formula & case & theory & mean Bader charge of Mn [e] & mean Bader charge of Zr [e] & mean Bader charge of O [e] \\
\hline
vacancy-compensated Mn-doped Pca2₁ ZrO$_2$, Mn on 6.25% of cation sites and vacancies on 3.12% of O sites & fully relaxed, single Zr$_{30}$Mn$_2$O$_{62}$ SQS & r²SCAN+rVV10 & 1.50 & 2.68 & -1.35 \\
monoclinic (P21/c) ZrO2 with Mn on 3.12% of the cation sites and compensating vacancies on 1.56% of the O sites & stress-free, one quasi-random Zr31MnO63 cell & r²SCAN+rVV10 & 1.52 & 2.68 & -1.34 \\